- Ta (Im-3m), randomly placed Cu atoms on Ta sites, 6.0 per 100 lattice sites: DFT-PBEsol density of states at the Fermi level 1.1 states/(eV atom)
- Ir (Fm$\bar{3}$m, No. 225), randomly distributed Sn_Ir substitutional defects, 5.8 defects per 100 lattice sites: r²SCAN on PBEsol geometries density of states at the Fermi level 0.85 states/(eV atom)